Relaxed structures from a DFT study of the ligand transfer F* + SiH4 → H* + SiH3F, which hands H to a top Ga atom (originally bonded to 3 F and 2 O) on fluorinated β-Ga2O3(010), with 11.6 F per nm²

They can include metastable forms and reference structures, such as a clean host or a free molecule. Learned potentials proposed many of the starting structures, and made any amorphous part.

A slab (F32Ga48H4O56Si), relaxed in r2SCAN+rVV10 with the first 48 atoms held:
141
Lattice="11.595 0 0 -2.9132 11.8541 0 0 0 27.5" pbc="T T F"
F 0.421 1.846 6.002
F 6.207 1.847 6.006
F 2.45 10.017 6.001
F 8.243 10.016 6
F 1.438 5.93 6.186
F 7.235 5.929 6.186
F 4.337 5.929 6.371
F 10.134 5.93 6.371
Ga 0.072 5.023 7.224
Ga 5.868 5.022 7.224
Ga 2.802 6.839 7.224
Ga 8.6 6.838 7.224
F 1.545 0.019 7.572
F 7.342 0.02 7.572
Ga 1.18 1.976 7.566
Ga 6.975 1.976 7.567
O 1.456 3.825 7.609
F 4.438 3.794 7.647
O 7.253 3.825 7.608
F 10.237 3.793 7.646
O 1.418 8.035 7.608
O 7.216 8.034 7.609
F -1.565 8.067 7.646
F 4.232 8.066 7.645
Ga 1.692 9.885 7.566
Ga 7.489 9.884 7.566
F 1.327 11.842 7.574
F 7.126 11.844 7.573
O 0.003 5.939 8.832
O 2.871 5.923 8.832
O 5.801 5.938 8.832
O 8.669 5.922 8.832
O 2.711 2.022 8.922
O 8.508 2.022 8.923
Ga 2.882 4.02 8.894
Ga 8.68 4.019 8.893
Ga -0.009 7.841 8.893
Ga 5.79 7.84 8.894
O 0.161 9.838 8.921
O 5.959 9.839 8.92
Ga 4.268 1.071 9.055
Ga 10.066 1.071 9.054
O 0.104 1.823 9.086
O 5.9 1.823 9.087
O 2.77 10.037 9.085
O 8.567 10.038 9.085
Ga -1.396 10.79 9.053
Ga 4.402 10.79 9.053
Ga -0.034 4.85 10.321
Ga 5.765 4.848 10.32
Ga 2.906 7.013 10.32
Ga 8.709 7.011 10.322
O 4.159 3.97 10.373
O 9.957 3.97 10.373
O -1.284 7.895 10.374
O 4.513 7.891 10.374
O 1.54 3.849 10.47
O 7.335 3.845 10.47
O 1.337 8.019 10.471
O 7.133 8.008 10.468
O 4.265 0.071 10.604
O 10.064 0.058 10.587
Ga 1.344 1.857 10.561
Ga 7.135 1.854 10.564
Ga 1.53 10.013 10.565
Ga 7.329 10 10.559
O -1.393 11.8 10.585
O 4.41 11.797 10.586
Ga 2.989 4.077 11.888
Ga 8.783 4.073 11.89
O 0.064 5.88 11.856
O 5.862 5.865 11.864
O 2.811 5.991 11.862
O 8.607 5.986 11.861
Ga -0.109 7.795 11.893
Ga 5.687 7.778 11.889
O 2.793 2.084 11.989
O 8.591 2.083 11.98
O 0.085 9.786 11.988
O 5.882 9.769 11.982
Ga 10.162 1.08 12.127
O 0.17 1.964 12.077
O 5.97 1.954 12.086
O 2.694 9.92 12.087
O 8.501 9.888 12.076
Ga -1.493 10.776 12.124
Ga 4.312 10.776 12.127
Ga 4.363 1.074 12.17
O 4.221 4.112 13.376
O 10.023 4.116 13.367
Ga 0.054 4.875 13.39
Ga 5.859 4.852 13.396
Ga 2.811 7.013 13.388
Ga 8.614 6.991 13.397
O -1.351 7.743 13.368
O 4.453 7.741 13.366
O 1.608 3.922 13.518
O 7.419 3.909 13.527
O 7.056 7.94 13.53
O 1.253 7.955 13.524
O 1.455 0.008 13.613
O 7.284 0.001 13.617
Ga 1.445 1.911 13.555
Ga 7.252 1.901 13.56
Ga 7.224 9.941 13.554
Ga 1.431 9.971 13.582
O 7.222 11.842 13.615
O 4.333 0.025 13.699
F -0.108 2.144 14.809
O 2.845 2.125 14.849
F 5.724 2.143 14.803
O 8.681 2.103 14.838
O -0.003 9.748 14.843
F 2.994 9.689 14.782
O 5.81 9.738 14.849
F 8.776 9.708 14.809
Ga 3.105 3.974 14.865
Ga 8.943 3.952 14.881
F 0.09 5.941 14.882
F 2.777 5.932 14.871
F 5.886 5.928 14.882
F 8.584 5.915 14.881
Ga -0.268 7.902 14.881
Ga 5.532 7.891 14.882
Ga 10.065 0.906 15.222
Ga -1.397 10.938 15.215
Ga 4.436 10.934 15.226
Ga 4.256 0.966 15.324
F 11.585 0 16.078
F 2.994 11.794 16.099
F -0.095 11.833 16.281
F 5.829 11.846 16.267
F 3.782 4.147 16.479
F 9.654 4.091 16.469
F 4.805 7.747 16.463
F -1.001 7.762 16.46
H 4.562 1.732 16.932
H 2.452 2.337 18.001
Si 3.864 2.029 18.258
H 4.66 3.122 18.84
H 4.025 0.763 19.003

A slab (F32Ga48H4O56Si), relaxed in r2SCAN+rVV10 with the first 48 atoms held:
141
Lattice="11.595 0 0 -2.9132 11.8541 0 0 0 27.5" pbc="T T F"
F 0.421 1.846 6.002
F 6.207 1.847 6.006
F 2.45 10.017 6.001
F 8.243 10.016 6
F 1.438 5.93 6.186
F 7.235 5.929 6.186
F 4.337 5.929 6.371
F 10.134 5.93 6.371
Ga 0.072 5.023 7.224
Ga 5.868 5.022 7.224
Ga 2.802 6.839 7.224
Ga 8.6 6.838 7.224
F 1.545 0.019 7.572
F 7.342 0.02 7.572
Ga 1.18 1.976 7.566
Ga 6.975 1.976 7.567
O 1.456 3.825 7.609
F 4.438 3.794 7.647
O 7.253 3.825 7.608
F 10.237 3.793 7.646
O 1.418 8.035 7.608
O 7.216 8.034 7.609
F -1.565 8.067 7.646
F 4.232 8.066 7.645
Ga 1.692 9.885 7.566
Ga 7.489 9.884 7.566
F 1.327 11.842 7.574
F 7.126 11.844 7.573
O 0.003 5.939 8.832
O 2.871 5.923 8.832
O 5.801 5.938 8.832
O 8.669 5.922 8.832
O 2.711 2.022 8.922
O 8.508 2.022 8.923
Ga 2.882 4.02 8.894
Ga 8.68 4.019 8.893
Ga -0.009 7.841 8.893
Ga 5.79 7.84 8.894
O 0.161 9.838 8.921
O 5.959 9.839 8.92
Ga 4.268 1.071 9.055
Ga 10.066 1.071 9.054
O 0.104 1.823 9.086
O 5.9 1.823 9.087
O 2.77 10.037 9.085
O 8.567 10.038 9.085
Ga -1.396 10.79 9.053
Ga 4.402 10.79 9.053
Ga 5.765 4.847 10.32
Ga -0.034 4.85 10.321
Ga 2.906 7.013 10.32
Ga 8.709 7.011 10.322
O 4.158 3.97 10.373
O 9.957 3.97 10.374
O -1.283 7.895 10.374
O 4.513 7.892 10.374
O 1.539 3.848 10.47
O 7.336 3.846 10.471
O 1.337 8.019 10.471
O 7.133 8.009 10.468
O 4.265 0.072 10.604
O 10.065 0.058 10.587
Ga 1.344 1.857 10.561
Ga 7.136 1.855 10.562
Ga 1.53 10.013 10.566
Ga 7.33 10 10.559
O -1.393 11.8 10.586
O 4.411 11.797 10.585
Ga 2.986 4.076 11.887
Ga 8.785 4.073 11.891
O 0.063 5.879 11.858
O 5.863 5.867 11.863
O 2.81 5.991 11.862
O 8.607 5.985 11.861
Ga -0.108 7.795 11.893
Ga 5.687 7.778 11.889
O 2.792 2.084 11.992
O 8.592 2.084 11.979
O 0.085 9.786 11.988
O 5.883 9.769 11.981
Ga 10.162 1.08 12.127
O 0.169 1.966 12.078
O 5.97 1.952 12.082
O 2.694 9.92 12.089
O 8.503 9.889 12.075
Ga -1.491 10.778 12.126
Ga 4.312 10.775 12.125
Ga 4.363 1.074 12.171
O 4.222 4.112 13.369
O 10.019 4.118 13.376
Ga 0.053 4.873 13.391
Ga 5.858 4.854 13.395
Ga 2.811 7.011 13.39
Ga 8.615 6.992 13.396
O -1.35 7.744 13.368
O 4.452 7.739 13.368
O 1.609 3.923 13.517
O 7.416 3.908 13.529
O 7.057 7.941 13.528
O 1.254 7.954 13.526
O 1.455 0.011 13.615
Ga 1.444 1.914 13.557
Ga 7.252 1.898 13.554
Ga 7.227 9.941 13.553
Ga 1.431 9.972 13.584
O 7.222 11.842 13.614
O 4.371 11.853 13.615
O 4.33 0.026 13.702
F -0.113 2.149 14.809
F 5.714 2.137 14.786
O 8.678 2.1 14.835
O -0.004 9.748 14.842
F 2.994 9.693 14.786
O 5.814 9.738 14.848
F 8.779 9.708 14.807
O 2.841 2.132 14.858
Ga 3.118 3.974 14.864
Ga 8.929 3.951 14.883
F 0.088 5.939 14.884
F 2.775 5.927 14.874
F 5.889 5.93 14.882
F 8.585 5.919 14.881
Ga -0.268 7.903 14.881
Ga 5.534 7.891 14.881
Ga 10.064 0.905 15.221
Ga -1.395 10.941 15.217
Ga 4.44 10.934 15.224
Ga 4.248 0.967 15.329
F 11.583 0.001 16.074
F 3.006 11.806 16.098
F -0.094 11.834 16.279
F 5.828 11.847 16.269
F 3.875 4.151 16.443
F 9.568 4.085 16.502
F -0.998 7.761 16.461
F 4.803 7.753 16.461
H 4.365 1.678 16.997
H 6.308 3.117 17.298
Si 5.284 2.348 18.02
H 5.87 1.203 18.747
H 4.377 3.139 18.868

A slab (F32Ga48H4O56Si), relaxed in r2SCAN+rVV10 with the first 48 atoms held:
141
Lattice="11.595 0 0 -2.9132 11.8541 0 0 0 27.5" pbc="T T F"
F 0.421 1.846 6.002
F 6.207 1.847 6.006
F 2.45 10.017 6.001
F 8.243 10.016 6
F 1.438 5.93 6.186
F 7.235 5.929 6.186
F 4.337 5.929 6.371
F 10.134 5.93 6.371
Ga 0.072 5.023 7.224
Ga 5.868 5.022 7.224
Ga 2.802 6.839 7.224
Ga 8.6 6.838 7.224
F 1.545 0.019 7.572
F 7.342 0.02 7.572
Ga 1.18 1.976 7.566
Ga 6.975 1.976 7.567
O 1.456 3.825 7.609
F 4.438 3.794 7.647
O 7.253 3.825 7.608
F 10.237 3.793 7.646
O 1.418 8.035 7.608
O 7.216 8.034 7.609
F -1.565 8.067 7.646
F 4.232 8.066 7.645
Ga 1.692 9.885 7.566
Ga 7.489 9.884 7.566
F 1.327 11.842 7.574
F 7.126 11.844 7.573
O 0.003 5.939 8.832
O 2.871 5.923 8.832
O 5.801 5.938 8.832
O 8.669 5.922 8.832
O 2.711 2.022 8.922
O 8.508 2.022 8.923
Ga 2.882 4.02 8.894
Ga 8.68 4.019 8.893
Ga -0.009 7.841 8.893
Ga 5.79 7.84 8.894
O 0.161 9.838 8.921
O 5.959 9.839 8.92
Ga 4.268 1.071 9.055
Ga 10.066 1.071 9.054
O 0.104 1.823 9.086
O 5.9 1.823 9.087
O 2.77 10.037 9.085
O 8.567 10.038 9.085
Ga -1.396 10.79 9.053
Ga 4.402 10.79 9.053
Ga -0.045 4.86 10.337
Ga 5.758 4.852 10.324
Ga 2.915 7.009 10.325
Ga 8.711 7.004 10.329
O 4.151 3.973 10.377
O 9.947 3.975 10.387
O -1.277 7.888 10.383
O 4.516 7.9 10.379
O 1.531 3.856 10.471
O 7.331 3.854 10.469
O 1.339 8.008 10.474
O 7.138 8.011 10.471
O 4.263 0.059 10.59
O 10.067 0.054 10.58
Ga 1.342 1.863 10.559
Ga 7.139 1.864 10.56
Ga 1.533 10.003 10.561
Ga 7.332 9.998 10.559
O -1.391 11.802 10.579
O 4.412 11.803 10.577
Ga 2.967 4.076 11.892
Ga 8.77 4.073 11.918
O 0.048 5.86 11.898
O 5.847 5.88 11.866
O 2.822 5.995 11.874
O 8.621 5.999 11.881
Ga -0.096 7.777 11.901
Ga 5.694 7.791 11.896
O 2.783 2.076 11.98
O 8.579 2.073 11.979
O 0.097 9.776 11.99
O 5.894 9.783 11.99
Ga 4.357 1.076 12.142
Ga 10.157 1.089 12.108
O 5.967 1.943 12.073
O 0.176 1.953 12.084
O 2.707 9.911 12.082
O 8.503 9.904 12.083
Ga -1.479 10.769 12.105
Ga 4.318 10.781 12.108
O 4.216 4.079 13.358
O 9.982 4.065 13.41
Ga 0.016 4.818 13.429
Ga 5.844 4.841 13.384
Ga 2.842 7.001 13.409
Ga 8.644 7.017 13.408
O -1.332 7.808 13.389
O 4.456 7.805 13.386
O 1.602 3.904 13.525
O 7.401 3.908 13.482
O 1.29 7.959 13.532
O 7.083 7.967 13.533
O 10.128 0.052 13.625
Ga 1.459 1.863 13.553
Ga 7.22 1.877 13.556
Ga 1.45 9.995 13.558
Ga 7.243 10.003 13.558
O -1.449 11.805 13.62
O 4.357 11.818 13.621
O 4.315 0.039 13.657
F 5.73 2.08 14.811
F 5.883 5.955 14.842
F 0.003 2.048 14.872
O 2.812 2.096 14.862
O 8.557 2.098 14.892
Ga 3.118 3.94 14.866
Ga 8.826 3.973 14.949
F 2.81 5.903 14.884
F 8.612 5.939 14.893
F 0.124 5.952 14.875
Ga -0.196 7.889 14.883
Ga 5.597 7.901 14.875
O 0.124 9.752 14.913
F 2.926 9.797 14.884
O 5.905 9.763 14.897
F 8.713 9.795 14.887
Ga 10.033 1.092 15.183
Ga -1.34 10.798 15.183
Ga 4.47 10.824 15.19
Ga 4.224 0.994 15.302
F 10.002 3.972 16.265
F 7.213 4.12 16.261
F 4.031 4.054 16.363
F -1.057 7.792 16.4
F 4.809 7.773 16.426
F 10.167 0.063 16.561
H 4.429 0.279 16.614
F -1.384 11.798 16.588
F 4.166 11.793 16.588
H 6.023 2.588 17.839
Si 6.76 3.859 17.838
H 5.954 5.032 18.203
H 8.031 3.777 18.577

A slab (F32Ga48H4O56Si), relaxed in r2SCAN+rVV10 with the first 48 atoms held:
141
Lattice="11.595 0 0 -2.9132 11.8541 0 0 0 27.5" pbc="T T F"
F 0.421 1.846 6.002
F 6.207 1.847 6.006
F 2.45 10.017 6.001
F 8.243 10.016 6
F 1.438 5.93 6.186
F 7.235 5.929 6.186
F 4.337 5.929 6.371
F 10.134 5.93 6.371
Ga 0.072 5.023 7.224
Ga 5.868 5.022 7.224
Ga 2.802 6.839 7.224
Ga 8.6 6.838 7.224
F 1.545 0.019 7.572
F 7.342 0.02 7.572
Ga 1.18 1.976 7.566
Ga 6.975 1.976 7.567
O 1.456 3.825 7.609
F 4.438 3.794 7.647
O 7.253 3.825 7.608
F 10.237 3.793 7.646
O 1.418 8.035 7.608
O 7.216 8.034 7.609
F -1.565 8.067 7.646
F 4.232 8.066 7.645
Ga 1.692 9.885 7.566
Ga 7.489 9.884 7.566
F 1.327 11.842 7.574
F 7.126 11.844 7.573
O 0.003 5.939 8.832
O 2.871 5.923 8.832
O 5.801 5.938 8.832
O 8.669 5.922 8.832
O 2.711 2.022 8.922
O 8.508 2.022 8.923
Ga 2.882 4.02 8.894
Ga 8.68 4.019 8.893
Ga -0.009 7.841 8.893
Ga 5.79 7.84 8.894
O 0.161 9.838 8.921
O 5.959 9.839 8.92
Ga 4.268 1.071 9.055
Ga 10.066 1.071 9.054
O 0.104 1.823 9.086
O 5.9 1.823 9.087
O 2.77 10.037 9.085
O 8.567 10.038 9.085
Ga -1.396 10.79 9.053
Ga 4.402 10.79 9.053
Ga 5.759 4.843 10.32
Ga -0.039 4.859 10.327
Ga 2.907 7.01 10.325
Ga 8.707 7.01 10.32
O 4.151 3.968 10.379
O 9.955 3.972 10.376
O -1.286 7.899 10.374
O 4.515 7.884 10.376
O 7.333 3.844 10.472
O 1.533 3.855 10.47
O 1.338 8.019 10.475
O 7.13 8.004 10.464
O 4.262 0.071 10.595
O 10.063 0.05 10.578
Ga 1.345 1.86 10.555
Ga 7.139 1.851 10.569
Ga 1.537 10.013 10.567
Ga 7.327 9.994 10.553
O -1.394 11.8 10.585
O 4.409 11.794 10.594
Ga 2.973 4.079 11.896
Ga 8.776 4.069 11.892
O 5.849 5.848 11.871
O 0.056 5.894 11.865
O 2.806 5.996 11.873
O 8.615 5.988 11.86
Ga -0.112 7.809 11.89
Ga 5.689 7.763 11.891
O 2.78 2.081 11.983
O 8.592 2.081 11.982
O 0.092 9.787 11.992
O 5.88 9.769 11.977
Ga 4.363 1.092 12.143
Ga 10.155 1.073 12.114
O 5.984 1.946 12.1
O 0.168 1.952 12.07
O 2.701 9.927 12.083
O 8.508 9.877 12.07
Ga -1.487 10.774 12.118
Ga 4.314 10.787 12.155
O 4.211 4.066 13.383
O 10.008 4.128 13.368
Ga 5.84 4.829 13.401
Ga 0.045 4.874 13.393
Ga 2.81 7.015 13.404
Ga 8.625 6.997 13.392
O 4.446 7.748 13.366
O -1.344 7.781 13.389
Ga 1.427 1.889 13.542
O 1.601 3.927 13.501
O 7.405 3.896 13.542
O 7.048 7.915 13.49
Ga 7.202 9.933 13.518
Ga 7.254 1.873 13.588
O 1.265 7.986 13.55
Ga 1.468 10.021 13.593
O -1.469 11.823 13.637
O 7.25 11.84 13.6
O 4.332 0.062 13.663
O 4.411 11.831 13.667
O 8.679 2.104 14.847
F -0.118 2.21 14.776
F 8.697 9.614 14.835
F 2.972 9.768 14.78
O 2.758 2.095 14.867
F 5.736 2.064 14.875
Ga 3.079 3.946 14.873
Ga 8.925 3.953 14.883
F 2.771 5.917 14.874
F 5.881 5.918 14.881
F 8.583 5.932 14.882
F 0.081 5.96 14.874
Ga -0.206 7.931 14.862
Ga 5.536 7.862 14.876
O 5.865 9.695 14.852
O 0.014 9.825 14.875
Ga 10.112 0.952 15.189
Ga -1.522 10.811 15.202
Ga 4.217 0.997 15.293
Ga 4.579 10.913 15.309
F 0.1 0.079 16.009
F 6.137 11.802 16.288
F 3.854 4.065 16.433
F 9.685 4.122 16.445
F 4.763 7.752 16.438
F -0.839 7.814 16.499
F 3.527 11.627 16.507
H 4.03 0.319 16.636
F -1.149 10.493 17.177
H 1.132 9.386 17.477
Si -0.043 9.822 18.241
H -0.764 8.771 18.967
H 0.273 10.978 19.102

A slab (F31Ga48HO56), relaxed in r2SCAN+rVV10 with the first 48 atoms held:
136
Lattice="11.595 0 0 -2.9132 11.8541 0 0 0 27.5" pbc="T T F"
F 0.421 1.846 6.002
F 6.207 1.847 6.006
F 2.45 10.017 6.001
F 8.243 10.016 6
F 1.438 5.93 6.186
F 7.235 5.929 6.186
F 4.337 5.929 6.371
F 10.134 5.93 6.371
Ga 0.072 5.023 7.224
Ga 5.868 5.022 7.224
Ga 2.802 6.839 7.224
Ga 8.6 6.838 7.224
F 1.545 0.019 7.572
F 7.342 0.02 7.572
Ga 1.18 1.976 7.566
Ga 6.975 1.976 7.567
O 1.456 3.825 7.609
F 4.438 3.794 7.647
O 7.253 3.825 7.608
F 10.237 3.793 7.646
O 1.418 8.035 7.608
O 7.216 8.034 7.609
F -1.565 8.067 7.646
F 4.232 8.066 7.645
Ga 1.692 9.885 7.566
Ga 7.489 9.884 7.566
F 1.327 11.842 7.574
F 7.126 11.844 7.573
O 0.003 5.939 8.832
O 2.871 5.923 8.832
O 5.801 5.938 8.832
O 8.669 5.922 8.832
O 2.711 2.022 8.922
O 8.508 2.022 8.923
Ga 2.882 4.02 8.894
Ga 8.68 4.019 8.893
Ga -0.009 7.841 8.893
Ga 5.79 7.84 8.894
O 0.161 9.838 8.921
O 5.959 9.839 8.92
Ga 4.268 1.071 9.055
Ga 10.066 1.071 9.054
O 0.104 1.823 9.086
O 5.9 1.823 9.087
O 2.77 10.037 9.085
O 8.567 10.038 9.085
Ga -1.396 10.79 9.053
Ga 4.402 10.79 9.053
Ga -0.041 4.855 10.328
Ga 5.756 4.854 10.328
Ga 2.913 7.008 10.327
Ga 8.712 7.005 10.328
O 4.151 3.973 10.379
O 9.95 3.97 10.38
O -1.28 7.892 10.38
O 4.517 7.893 10.378
O 1.532 3.854 10.47
O 7.33 3.853 10.473
O 1.339 8.012 10.471
O 7.137 8.008 10.471
O 4.265 0.062 10.592
O 10.063 0.056 10.581
Ga 1.343 1.862 10.561
Ga 7.135 1.86 10.564
Ga 1.534 10.006 10.561
Ga 7.33 9.998 10.559
O -1.391 11.802 10.579
O 4.411 11.802 10.579
Ga 2.972 4.074 11.898
Ga 8.77 4.07 11.899
O 0.05 5.869 11.878
O 5.856 5.873 11.874
O 2.819 5.994 11.874
O 8.625 5.992 11.879
Ga -0.098 7.786 11.898
Ga 5.695 7.787 11.896
O 2.782 2.077 11.979
O 8.575 2.079 11.987
O 0.095 9.781 11.989
O 5.891 9.78 11.987
Ga 4.353 1.076 12.148
Ga 10.153 1.088 12.111
O 0.175 1.948 12.085
O 5.967 1.944 12.081
O 2.705 9.91 12.083
O 8.499 9.902 12.083
Ga -1.484 10.772 12.107
Ga 4.316 10.78 12.113
O 4.214 4.085 13.37
O 10.014 4.06 13.378
Ga 0.042 4.838 13.403
Ga 5.839 4.848 13.403
Ga 2.839 7.005 13.409
Ga 8.64 7.017 13.405
O -1.336 7.803 13.382
O 4.461 7.789 13.381
O 1.603 3.9 13.519
O 7.401 3.909 13.52
O 1.28 7.957 13.526
O 7.078 7.958 13.529
O 10.119 0.048 13.624
Ga 1.449 1.86 13.559
Ga 7.207 1.867 13.572
Ga 1.444 10 13.559
Ga 7.239 9.996 13.559
O -1.461 11.803 13.622
O 4.357 11.81 13.631
O 4.314 0.042 13.663
F 5.724 2.089 14.815
F -0.035 2.062 14.875
O 2.804 2.093 14.855
O 8.56 2.108 14.896
Ga 3.105 3.941 14.878
Ga 8.885 3.966 14.877
F 0.094 5.94 14.872
F 2.781 5.906 14.874
F 5.902 5.94 14.879
F 8.586 5.919 14.876
Ga -0.202 7.89 14.88
Ga 5.589 7.888 14.881
O 5.905 9.749 14.895
O 0.116 9.752 14.909
F 2.917 9.784 14.873
F 8.71 9.787 14.879
Ga 10.015 1.065 15.195
Ga -1.348 10.794 15.188
Ga 4.462 10.798 15.199
Ga 4.216 0.999 15.317
F 3.959 4.063 16.391
F 9.785 4.055 16.367
F -1.086 7.801 16.38
F 4.7 7.803 16.377
F 10.161 0.013 16.55
H 4.422 0.276 16.623
F -1.403 11.813 16.577
F 4.161 11.789 16.575
